Computed values

1. Co5AlTa2 (C222): LAK (remark: doubtful: it includes the strain energy of another functional's geometry) mixing energy relative to TaAl3 and TaCo3 in the I4/mmm structure -20.90 meV/atom